First-principles data

| Crystal | Symmetry | Method | Result |
|---|---|---|---|
| trigonal CaGeWO6 | P-31c | r2SCAN meta-GGA | number of 2p electrons per oxygen atom in filled states 5.0; VBM-referenced center of mass of the occupied O 2p partial DOS -2.00 eV |
| α-bismuth octaborate | - | HSE06 hybrid DFT | theoretical direct band gap 6.21 eV; theoretical band gap including spin-orbit coupling 5.22 eV; theoretical spin-orbit-corrected direct band-gap energy 5.42 eV |
| AgCuVO4 | I-4 | r2SCAN meta-GGA | distance to the convex hull 59 meV per atom; cohesive energy Ec 4.74 eV per atom; crystal density 4.94 g/cm^3 |
| LaCu11Al | C2/m | r2SCAN meta-GGA | atomic volume 13.6 Å³ per atom |
| orthorhombic Cu4AgAl3 | Pmma | r2SCAN meta-GGA | absorptive part of the interband relative permittivity at 3 eV 15; absorptive part of the interband relative permittivity at 5 eV 5.5 |
| trigonal K3V2MoO8 | P-3m1 | r2SCAN+U | largest magnetic moment from the spin density integrated over an atomic sphere 1.66 Bohr magnetons |
| hexagonal Sc4C2SbSe | P-6m2 | r2SCAN meta-GGA | NN Sc–C separation 2.32 Å; NN Sc–Se separation 2.74 Å; NN Sc–Sb separation 3.08 Å |
| monoclinic Mg2PdF8 | C2/m | r2SCAN meta-GGA | mh* (2° from c) 4.9 m₀; hole effective mass along [010] 5.0 m₀; hole effective mass mh* at 2° from the (100) normal 16 m₀ |
| monoclinic lithium dysprosium tungstate (LiDyW2O8) | P2/c | r2SCAN meta-GGA | atomic volume 12.1 Å³ per atom |
| K3GdCl6 | R-3 | HSE06 hybrid DFT | theoretical energy band gap 6.60 eV |
| monoclinic K3Y2HfS6 | C2/m | r2SCAN meta-GGA | width of the hyperbolic region 0.40 eV; ⟨ε2^inter⟩ (800–2500 nm) 0.22 |
| monoclinic RbTc3Br10 | C2/m | r2SCAN+rVV10 | closest Tc–Tc contact distance 2.39 Å; NN Tc–Br separation 2.43 Å; NN Rb–Br separation 3.32 Å |